Computed values

r²SCAN predicts that Ta2Ru3Sn2 [#160] (remark: signs depend on the cell's orientation) has a second-order NLO tensor element d33 of 230 pm/V, a second-order NLO tensor element d31 of -56.4 pm/V and a second-order NLO tensor element d22 of 15.1 pm/V.